Computed values

| Compound | Functional | Remark | Valence band maximum relative to the vacuum level [eV] |
|---|---|---|---|
| free-standing monolayer 2H-MoTe2 | r2SCAN+rVV10 + SOC | such values missed their lab check | -4.95 |